First-principles data

We ran rev-vdW-DF2 on r2SCAN+rVV10 geometries on the reaction Se-Se + HCl → Se-Cl + H-Se of one molecule with one Se-Se bond in amorphous GeSe2 (at the bond with the lowest transition state found) (remark: barely checked against measurements; a learned potential made the glass; probably about 0.2 eV too low, to judge by coupled cluster on molecules; the attacked bond doesn't fully break) and found that its Ea (from the molecule's lowest state next to the bond) is 1.29 eV. We ran r²SCAN on a Zn atom (neighbours O at 1.92, 1.95 and 1.96 Å; H at 1.57 Å; nearest metal Zn at 2.93 Å; 1.57 Å from the defect) at interstitial H (charge -1; as H on metal; nearest metals Zn at 1.6 Å, Zn at 1.7 Å, Zn at 2.8 Å, Zn at 3.1 Å and Zn at 3.2 Å) in amorphous Ga-Zn oxide (Ga:Zn = 1:5) (remark: such values missed their lab check; a learned potential made the glass; usually not the lowest form at this charge; includes a lasting rearrangement of the glass) and found that its zinc-67 quadrupolar coupling C_Q is -14.1 MHz and its ηQ is 0.39. We ran harmonic transition-state theory on optB88-vdW//rev-vdW-DF2 on the reaction RhCp(CO)2* → Rh(cyclo[CCHCHCHCH])(CO)2* + H* on Rh(211) precovered with 7.3 CO per nm² (cell cross-section 1.78 nm^2) (remark: the same calculation in rev-vdW-DF2 missed its lab check on clean surfaces' barriers; the barrier may be too high, as the path starts above the reactants' lowest state; may be too fast, as any rise to the separated fragments isn't counted) and found that its log10 of the forward rate constant in s⁻¹ at 200 °C is 2.8, its log10 of the forward rate constant in s⁻¹ at 300 °C is 4.7, its log10 of the forward rate constant in s⁻¹ at 400 °C is 6.1 and its log10 γ (reaction probability per gas-phase collision with the surface, no blocking by the layer, 300 °C) is 0.0. We ran r2SCAN on r2SCAN+rVV10 geometries on a surface W atom (bonded to H, O and 10 W; 1.2 Å below the adsorbate-free surface's top heavy atom) beside the adsorbed product of the step SiH3(NiPr2) → SiH3* + NiPr2* on W(110)-(2×1) with 0.5 ML of O in threefold hollow sites (0.88 nm⁻² coverage) (remark: the product may have lower forms) and found that its ground-state QTAIM charge of W is 0.41 e and its final-state partial charge on W from Bader analysis, including the charge of the core hole is -0.15 e. When the aqueous oxidation of the Si-Si bond of SiH2(SiH3)-SiH3 (a cluster model of silicon) by H2O2 (2 further explicit waters, etchant at 1 mol/L, multistep oxidation) is calculated with ωB97M-V/SMD//B3LYP-D4 (remark: this method missed its lab check; the change with temperature is unreliable), the ΔG‡ at 80 °C (maximum rise in G from the reactants or any prior minimum) is 127.3 kJ mol⁻¹ and the log10 of the reaction rate per bond in 1/s from the Eyring equation at 80 °C with 1 M etchant is -6.0. When an O atom (bonded to 2 In and 1 Zn; to 3 In and 1 Zn without the defect; 2.40 Å from the defect) at interstitial H (charge -1; as a hydroxyl; nearest metals In at 2.6 Å, In at 2.7 Å, In at 3.2 Å, In at 3.2 Å and In at 3.4 Å) in In-Zn-O in the amorphous phase (In:Zn at. ratio 1:1) is calculated with r²SCAN (remark: not checked against measurements; a learned potential made the glass; it may ionize in a larger cell; metals trap two of the electrons, and in HSE06 such forms are almost never as stable as charge +1; without the cell's charged background, about 0.2 eV higher per unit of positive charge; with the core hole its sign may differ), the ΔEB(O 1s, initial state) with respect to the pristine-film O average is -0.53 eV and the change in the atom's initial-state O 1s binding energy on introducing the defect is -0.71 eV. We ran rev-vdW-DF2//r2SCAN+rVV10 on the reaction O-H* + O-Zn(OH)* → (O)2Zn* + H2O (condensation; following O-H* + ZnMe2 → O-ZnMe* + CH4 and then O-ZnMe* + H2O → O-Zn(OH)* + CH4; the grafted Zn is bonded to one O and two OH of the surface) on hydroxylated α-Al2O3(0001) with 15.3 bridging OH per nm² (slab area 1.37 nm² per cell) (remark: not checked against measurements; the path ends above the lowest product, and the step's own rise may be far lower) and found that its overall barrier Eb (biggest climb from any state to a downstream state, up to and including desorption) is 2.12 eV. When an ordered monolayer of the carboxylic acid C7H6O2 (R-COOH → RCOO* + H*, R = phenyl, H* on a surface anion) on bare RuO2(110) (5.1 molecules per nm², 2 per cell) is calculated with rev-vdW-DF2 (remark: this kind of calculation missed its lab check; r2SCAN+rVV10's magnetism here may be an artefact; not every molecule is bonded to the surface; protons moved, so the layer isn't quite the equation's product; without spin, though the layer may be magnetic), the SAM thickness (uncoated surface's top atom to molecules' top atom, H atoms excluded) is 6.5 Å. When the recoil ejection of Si from the surface of rearranged form of amorphous SiO2 with OH (kick along the outward normal to the Si atom and not to its ligands, which has 4 Si-O bonds to the surface or its ligands and lies 2.57 Å below the highest atom, 1.45 nm² cell at 0 K, one trajectory after a recoil of 29.8 eV, the departing fragment being the kicked atoms with any ligands that hung on them, less any that have broken away) is calculated with r2SCAN molecular dynamics (remark: a learned potential made the glass), the restoring force on the departing fragment at 5.92 fs is 6.32 eV/Å, the restoring force on the departing fragment at 12.6 fs is 5.90 eV/Å, the restoring force on the departing fragment at 19.4 fs is 4.26 eV/Å, the restoring force on the departing fragment at 27.54 fs is 3.83 eV/Å, the restoring force on the departing fragment at 35.98 fs is 2.63 eV/Å and the restoring force on the departing fragment at 45.77 fs is 1.93 eV/Å. We ran r2SCAN with a full core hole on an O atom (neighbours Ga at 1.87 Å (which has 4 O), In at 2.19 Å (6 O), In at 2.33 Å (6 O), In at 2.46 Å (7 O)) in In-Ga-O in the amorphous phase (In:Ga at. ratio 3:1) (quenched structure 7, no defects, broadening of 1 eV, energy axis shifted so the ZnO peak matches experiment) (remark: such values missed their lab check; a learned potential made the glass) and found that its O K-edge absorption onset at a cross section of 0.25 Mb is 532.01 eV, its absorption-weighted mean photon energy ⟨E⟩ at the O K edge from 528 to 548 eV is 538.16 eV, its O K-edge XANES peak energy (peak 1 of 2) is 533.8 eV and its O K-edge absorption peak energy (2nd of 2 peaks) is 538.6 eV. We ran r2SCAN+rVV10//rev-vdW-DF2 on H* on Si-terminated PtSi(011), axes b < a < c, pre-covered by 5.1 CH3*/nm² (cell cross-section 1.58 nm^2) (remark: the same calculation in rev-vdW-DF2 missed its lab check on clean surfaces) and found that its formation energy with H2(g) as the reference state is -0.01 eV and its E_ads − E_ads(clean surface), positive if weaker is 0.81 eV. We ran PBEsol on r2SCAN+rVV10 geometries on a short-circuited TaN(111)/Hf0.5Zr0.5O2(001)/TaN(111) capacitor with a polar Pca2_1 film and Ta-terminated electrodes (ordered-alloy film of 8 cation layers, rocksalt TaN strained to the film lattice, monodomain with sharp interfaces, P relative to cubic fluorite, 1/2 N added per outermost cation at the top interface, P directed toward the top electrode) (remark: the same calculation in HSE06 missed its lab check; an electrode reconstructed; the film became distorted at an interface) and found that its electron Schottky barrier height with polarization pointing away from the interface is 0.90 eV, its n-type Schottky barrier with polarisation pointing towards the interface is 0.76 eV, its p-type SBH (polarization away from the interface) is 3.13 eV and its EF − EV at the interface that the polarisation points towards is 3.27 eV. When wurtzite-structure Al0.75Sc0.25N with 6.25% anion-site occupancy by oxygen and 2.08% charge-compensating metal-site vacancies ((0001) layer under equibiaxial strain of -2%, one Al35Sc12N45O3 special quasi-random cell, domain-wall-free polarity inversion through the h-BN-like layered structure) is calculated with HSE06 on r2SCAN+rVV10 geometries (remark: not checked against measurements), the ΔEsw (switching barrier) is 425.9 meV per formula unit. We ran r2SCAN+rVV10 on K-substituted Pbca Hf0.5Zr0.5O2 (antipolar orthorhombic), K/(all cations) = 6.25%, compensating O vacancy site fraction = 4.69% (fully relaxed Hf15Zr15K2O61 supercell, one special quasi-random structure) and found that its effective coordination number of oxygen is 3.3 and its average bond length of O is 2.129 Å. When a neutral Se atom on Ge's site in clean adatom-covered Ge(111)-(2×2) surface (periodic surface cell, 1.66 nm²) is calculated with HSE06-D3(BJ)//r2SCAN+rVV10 (remark: r2SCAN+rVV10 missed its lab check), the ΔE_seg(6→1, 3-fold site), negative = favourable is -2.14 eV and the segregation energy from the sixth atomic layer to the third atomic layer, negative if favourable is -1.16 eV. When a single Pt adatom at an A step (with a square microfacet) of Ir(111) is calculated with transition-state theory on r2SCAN+rVV10 (remark: this method missed its lab check on barriers), the terrace diffusion hop rate per path at 25 °C is 1.2e+07 s⁻¹, the terrace diffusion hop rate per path at 100 °C is 1.3e+08 s⁻¹, the terrace diffusion hop rate per path at 250 °C is 1.9e+09 s⁻¹ and the terrace diffusion hop rate per path at 400 °C is 8.8e+09 s⁻¹. When Mg on Ga's site next to a vacancy of Ga in β-Ga2O3 (space group C2/m) (on the Ga site with 4 O neighbours at a mean 1.84 Å and the Ga site with 6 O neighbours at a mean 2.00 Å, net spin 2 μB at charge -2 and 1 μB at charge -3, in a metastable form at charge -3) is calculated with DD-r2SCAN (remark: the pair isn't bound at some charges; the host also self-traps holes; its two charges lie on unlike sites; such values missed their lab check), the vertical optical emission energy, defect to valence band, charge -3 before capture is 2.13 eV and the optical ionization energy (vertical) for hole detrapping from charge -2 is 4.86 eV. We ran HSE06 ΔSCF on r2SCAN geometries on a complex of a substitutional Si impurity at the Ga site and an As vacancy defect (Si_Ga–v_As) in CuAu-I ordered In0.5Ga0.5As (In and Ga in alternate (001) planes (the real alloy is mostly random), charge 0, atom: In with 3 As at 2.69 to 2.76 Å and 1 In at 2.95 Å, 2.1 Å from the defect) (remark: such values missed their lab check, which had only other elements; one k-point can split like atoms by about 0.3 eV) and found that its In 3d core-level binding energy shift from the defect-free crystal is -0.12 eV. We ran r2SCAN-D4/SMD//B3LYP-D4 on HF2⁻-induced splitting of Si(OSiH3)(OH)2-OSiH3 (SiO2 model cluster) at its Si–O bond under aqueous conditions (no extra explicit waters, [etchant] = 1 mol/L, by an associative mechanism) (remark: this method missed its lab check; the change with temperature is unreliable; with so few waters the barrier may be far off) and found that its log10 of the reaction rate per bond in 1/s from the Eyring equation at 80 °C with 1 M etchant is 7.0. When a surface O atom (bonded to H and La, and to Ta of the adsorbate; donating an H bond to O; 0.3 Å above the adsorbate-free surface's top heavy atom) beside the adsorbed product of the step O-Ta(NMe2)4* + H2O → O-Ta(NMe2)3(OH)* + HNMe2 (earlier: Ta(NMe2)5 binds at O-H and loses NMe2 as HNMe2) on hydroxylated hexagonal La2O3(0001), with 10.0 OH per nm² (coverage 0.83 per nm²) is calculated with r2SCAN on r2SCAN+rVV10 geometries (remark: one of several forms of this termination; the surface is metastable, as it has a lower form; the product may have lower forms; a little less sure, as it converged slowly), the final-state partial charge on O from Bader analysis, including the charge of the core hole is -1.04 e. When vacancy-assisted Fe migration in tantalum monocarbide (space group #225) (Ta-site substitutional–vacancy pair, vacancy also on the Ta site) is calculated with PBEsol on r2SCAN geometries, the μ(Fe) at the transition state is 1.43 μ_B. When an O atom (bonded to 4 In; 3.03 Å from the defect) at interstitial H (charge -1; as a hydroxyl; nearest metals In at 2.5 Å, In at 2.7 Å, In at 2.8 Å, In at 2.9 Å and In at 2.9 Å) in a-In2O3 is calculated with HSE06 on r2SCAN geometries (remark: such values missed their lab check; a learned potential made the glass; it may ionize in a larger cell; metals trap two of the electrons, and in HSE06 such forms are almost never as stable as charge +1; includes a lasting rearrangement of the glass), the C_Q (e²qQ/h) of ¹⁷O is 1.50 MHz. When C substituting for Si at the coincidence interface of B20 CoSi(001) with Ta-terminated WC-type TaN(0001) (one solute atom per 1.54 nm², matched at 8:21 surface cells, rotated by 0°, TaN strained by -0.5% and -1.5%) is calculated with r²SCAN (remark: not checked against measurements; an idealized interface, with no sites tried inside the TaN; r2SCAN probably overstates its magnetism; may not be fully relaxed; the host has moments that may be an artifact; the interface was relaxed in a higher electronic state; the conductor would break within itself first), the ΔE_seg (substitutional site in bulk CoSi → TaN fracture surface, < 0 if bound) is -2.11 eV. When monolayer ZrS2 on a polar monolayer of CuBiP2S6 (√3×√3 on 1×1 cells, rotated by 30°, the polar layer strained to fit, the polar layer's dipole towards ZrS2, which lies on its side with the Cu) is calculated with r2SCAN+rVV10 (remark: not checked against measurements), the layer-layer binding energy is 17.15 meV Å⁻², the d_int (distance between the layers' facing atomic planes) is 3.050 Å, the ΔV (vacuum above minus vacuum below) is 0.301 V and the interfacial electron transfer from the polar layer to the ZrS2 layer is 0.98 ×10¹² cm⁻². When the reaction Al(N(CH3)2)2Cl* → Al(N(CH3)2)2* + Cl* on Al-terminated NiAl(100) is calculated with rev-vdW-DF2 (remark: this method puts whole depositions too far uphill), the ΔrE for separately adsorbed species is 0.17 eV. We ran HSE06 + one-dimensional multiphonon theory on a complex of a substitutional Ge dopant and a substitutional Zn dopant (Ge_Si–Zn_Si) in diamond cubic silicon (space group #227) (net magnetization 2 μB (q = 0), 1 μB (q = -1)) (remark: the spin is unsure; from an extrapolated curve; such values missed their lab check badly, and real capture can be far faster) and found that its σp (direct multiphonon, 300 K, q = -1) is 3.4e-14 cm², its σp (direct multiphonon, 150 K, q = -1) is 2.4e-14 cm², its σp (direct multiphonon, 450 K, q = -1) is 4.3e-14 cm², its hole capture coefficient Cp at 300 K by direct multiphonon capture, initial charge state -1 is 5.2e-07 cm³/s and its apparent activation energy Eσ for hole capture at charge -1, from the cross-section near 300 K is 0.02 eV. When interstitial N atom in the vicinity of the a-HfO2/a-In3GaZn2O8 interface (0.6 Å into the amorphous In3GaZn2O8 from interface 2, bonded to 2 O at charge +3, bonded to 2 Hf + 1 In + 1 O at charge -1) is calculated with HSE (remark: one site in one model; this method missed its lab check), the isotropic 14N hyperfine splitting constant of the atom bearing the most spin density, in the +2 charge state is 30.9 MHz. We ran PBE0-D3(BJ)/SMD//B3LYP-D4 with no outer waters on the aqueous conversion of [La(C2O4)2(H2O)4]⁻ (dodecahedral, singlet, ligand bound by 4 carboxyl O) to [La(C2O4)2(H2O)5]⁻ (square antiprismatic, singlet, ligand bound by 3 carboxyl O) (balanced by liquid water; ligand, in any protonation state: oxalate) (remark: not checked against measurements) and found that its standard Gibbs energy change at 25 °C is 15.4 kJ mol⁻¹. We ran PBE0-D3(BJ)/SMD//B3LYP-D4 with 12 explicit outer waters on the aqueous half-reaction [TiCl4(H2O)2] + e⁻ ⇌ [TiCl4(H2O)2]⁻ (remark: the method's mean absolute error on like measurements is 0.19 V) and found that its standard electrode potential vs SHE is 0.46 V. When O3 adsorbed on Ru(0001) precovered with 1.9 chd per nm² (1.59 nm² cell, chd: 1,3-cyclohexadiene) is calculated with RPBE//rev-vdW-DF2 (remark: the same calculation in rev-vdW-DF2 missed its lab check on clean surfaces; includes a transfer of charge that depends on the cell, and is probably overstated; an adsorbed state may be short-lived; only a state on top of the layer, and a chemisorbed one may have been missed; it may split as it lands), the adsorbate binding energy (negative = attractive) is -0.64 eV. We ran harmonic transition-state theory on rev-vdW-DF2 on the surface step AlH(CH3)2(ads) → AlH(CH3)(ads) + CH3(ads) on Al/Sc-terminated Al3Sc(111) with a preadsorbed Cp coverage of 3.0 nm⁻² (cell cross-section 2.03 nm^2) (remark: this method missed its lab check on clean surfaces' barriers; the surface itself rearranges; may include a further rebuilding of the surface) and found that its log10 of the forward rate constant in s⁻¹ at 200 °C is 4.6, its log10 of the forward rate constant in s⁻¹ at 300 °C is 5.9, its log10 of the forward rate constant in s⁻¹ at 400 °C is 6.8, its log10 of the site-normalized backward rate constant in s⁻¹ at unit coverages, 300 °C is 4.2 and its log10 γ (reaction probability per gas-phase collision with the surface, no blocking by the layer, 300 °C) is -1.7. When gaseous c-C4H6F2 (name: 1,1-difluorocyclobutane) is calculated with binary-encounter-Bethe (BEB) theory on G0W0 levels//ωB97X-D3(BJ) (remark: not checked against measurements), the total EI cross section (12 eV) is 0.0181 Å², the total EI cross section (15 eV) is 0.678 Å², the total EI cross section (20 eV) is 2.71 Å², the total EI cross section (30 eV) is 6.51 Å², the total EI cross section (50 eV) is 10.2 Å² and the total EI cross section (70 eV) is 11.4 Å².